First-principles data

Q: What does r2SCAN, intrinsic part, bands filled at 300 K give for Ca2Pt2Ag (#71)?
A: The spin Hall conductivity in r2SCAN is 212 ħ/e S/cm and the spin Hall conductivity in r2SCAN with the spin along its own flow is 323 ħ/e S/cm.

Task: estimate the isotropic Eliashberg theory in r2SCAN result for SrCu3Si2 (#191) (spin-orbit: if heavy).
Answer: superconducting temperature by isotropic Eliashberg theory in r2SCAN, with any correction for spin-orbit coupling 1.8 K

Task: estimate the Ziman's formula (on r2SCAN's electron-phonon coupling, with PBEsol's spin-orbit correction) result for HfCuSiAs (#129).
Answer: rise of the phonon-limited resistivity with temperature at 300 K in r2SCAN, with any correction for spin-orbit coupling 0.397 % per K

Task: estimate the r²SCAN result for the (110) facet of CsCl-type TiCo.
Answer: work function 4.17 eV

Q: What does PBEsol, with HSE06's band energies give for ZnGa2GeN4 (#121)?
A: The weighted electron mobility, the mobility times the density-of-states mass to the power 3/2 is 150 cm²/(V s) and the electron mobility along c is 1600 cm²/(V s).

Q: What does r²SCAN give for BiScO4 (P2/c)?
A: The density is 6.97 g/cm³, the energy above competing phases is 23 meV/atom and the cohesive energy is 5.08 eV/atom.

Q: What does r2SCAN+U with the gap of HSE06, with independent particles give for Rb17Fe5O16 (#8)?
A: The film's extinction coefficient k at 248 nm is 0.58 and the film's refractive index n at 248 nm is 2.25.

Task: estimate the Meep, on r2SCAN with the gap of HSE06 result for Ti2VO5 (C2/c).
Answer: wire-grid extinction ratio at 248 nm 18.0 dB and wire-grid transmittance at 248 nm 55 %

Task: estimate the r²SCAN result for β-Ca3N2.
Answer: lattice thermal conductivity along a at 300 K by the Boltzmann equation in r2SCAN 7.05 W/(m K), lattice thermal conductivity along b at 300 K by the Boltzmann equation in r2SCAN 7.05 W/(m K), lattice thermal conductivity along c at 300 K by the Boltzmann equation in r2SCAN 8.26 W/(m K), free path beyond which half of the heat is carried at 300 K by the Boltzmann equation in r2SCAN 35.7 nm, mean lattice thermal conductivity with one isotope of each element at 300 K by the Boltzmann equation in r2SCAN 7.54 W/(m K) and share of the heat-carrying phonons' scattering that is by four-phonon collisions at 300 K by the Boltzmann equation in r2SCAN 3.3 %

Q: What does r²SCAN give for Zr4In5 (I4/mmm)?
A: The spread of the superconducting gap over the Fermi surface in r2SCAN, with any correction for spin-orbit coupling is 98 %, the London penetration depth without defects is 86 nm, the coherence length without defects in r2SCAN, with any correction for spin-orbit coupling is 35 nm, the product of λ and the phonons' mean square energy in r2SCAN, with any correction for spin-orbit coupling is 143 meV² and the logarithmic mean energy of the phonons that couple in r2SCAN, with any correction for spin-orbit coupling is 8.9 meV.

Task: estimate the Eliashberg theory (on r2SCAN's linear response, with PBEsol's spin-orbit correction) result for TiVSnC (#164).
Answer: Sommerfeld coefficient γ in r2SCAN, with any correction for spin-orbit coupling 5.46 mJ/(mol K²), superconducting temperature by anisotropic Eliashberg theory in r2SCAN, with any correction for spin-orbit coupling 0.4 K, electron-phonon coupling λ 0.34, superconducting temperature by isotropic Eliashberg theory in r2SCAN, with any correction for spin-orbit coupling 0.1 K, London penetration depth without defects in r2SCAN, with any correction for spin-orbit coupling 58 nm and coherence length without defects in r2SCAN, with any correction for spin-orbit coupling 3485 nm

Task: estimate the r2SCAN+rVV10 result for the (105) facet of BiSc3Te2 (#71).
Answer: work function 3.29 eV

Q: What does r²SCAN give for NbNiAs2 (#62)?
A: The root-mean-square Fermi velocity is 3.42 10⁵ m/s, the plasma frequency along a is 2.82 eV, the plasma frequency along b is 2.87 eV and the plasma frequency along c is 2.36 eV.

Task: estimate the r2SCAN+U result for HfV2O7 (#205).
Answer: energy of formation -2.82 eV/atom

Q: What does r²SCAN give for Mg2GaAsN4 (#31)?
A: The bulk modulus is 156 GPa.

Task: estimate the Boltzmann equation in r2SCAN, with Bi's mass set to 45 result for kyawthuite (BiSbO4) (C2/c) (temperature: 300, mass of: Bi, mass: 45.0).
Answer: share of the lattice thermal conductivity that is tunnelling between modes at 300 K by the Boltzmann equation in r2SCAN, with one element's mass changed 3.80 %, share of the heat-carrying phonons' scattering that is by four-phonon collisions at 300 K by the Boltzmann equation in r2SCAN, with one element's mass changed 6.1 %, free path beyond which half of the heat is carried at 300 K by the Boltzmann equation in r2SCAN, with one element's mass changed 38.5 nm, lattice thermal conductivity along a at 300 K by the Boltzmann equation in r2SCAN, with one element's mass changed 9.06 W/(m K), lattice thermal conductivity along b at 300 K by the Boltzmann equation in r2SCAN, with one element's mass changed 9.28 W/(m K) and lattice thermal conductivity along c at 300 K by the Boltzmann equation in r2SCAN, with one element's mass changed 11.62 W/(m K)

Task: estimate the r2SCANh result for Pb3Zn3WO6(PO4)2 (P321).
Answer: electronic permittivity 3.84, lowest optical vibration at Γ 30 cm⁻¹ and highest vibration at Γ, with the longitudinal shift 1126 cm⁻¹

Task: estimate the r²SCAN result for antiperovskite La3InN (#221).
Answer: density 6.67 g/cm³, energy above competing phases -76 meV/atom, cohesive energy 4.83 eV/atom and states at Fermi level 0.44 per eV per atom
In the lab, it shows a density of 6.821 g/cm³ (cubic, calculated from X-ray lattice parameter).

Task: estimate the Boltzmann equation in the hybrid HSE06 result for AgCo4GaSe8 (#216).
Answer: share of the lattice thermal conductivity that is tunnelling between modes at 300 K by the Boltzmann equation in HSE06 2.65 %, ratio of the best direction's lattice thermal conductivity to the worst's at 300 K by the Boltzmann equation in HSE06 1.00, lattice thermal conductivity in its worst direction at 300 K by the Boltzmann equation in HSE06 8.71 W/(m K), mean width of the phonons, as a share of their frequency, in HSE06 at 300 K 0.8 % and mean lattice thermal conductivity in HSE06 at 300 K 8.71 W/(m K)

Q: What does r²SCAN give for MgPd5Te (P4/mmm)?
A: The density is 9.56 g/cm³, the energy above competing phases is -46 meV/atom, the cohesive energy is 3.96 eV/atom and the states at Fermi level is 0.31 per eV per atom.

Q: What does r²SCAN give for Ti6PdIn (Pm-3)?
A: The largest atomic moment is 0.37 μB, the magnetisation is 0.00 T, the size of the spin polarisation at Fermi level is 0.00 % and the lead of parallel spins over the best other order is -6 meV per magnetic atom.

Task: estimate the r2SCAN+U result for Li3CrV2O6 (#12).
Answer: largest atomic moment 2.41 μB, magnetisation 0.00 T and lead of parallel spins over the best other order -56 meV per magnetic atom

Task: estimate the PBEsol result for LiBa2Cu (#194).
Answer: resistivity at 300 K of a square wire 8 nm wide 107.1 μΩ cm

Task: estimate the Meep, on r2SCAN with the gap of HSE06 result for Sr4Zr3TiO12 (#123).
Answer: efficiency of a flat lens's zone at 532 nm 29.7 %